Computed values

HSE predicts that C₄H₈Cd₃N₆O₁₀S₂ (P2₁/c, No. 14) has a computed smallest direct gap of 6.06 eV and a computed Eg^SOC of 5.97 eV.

r²SCAN+rVV10 predicts that HgGaBr (P3m1, No. 156) has an electronic density of states N(EF) with SO coupling of 0.03 per eV per atom.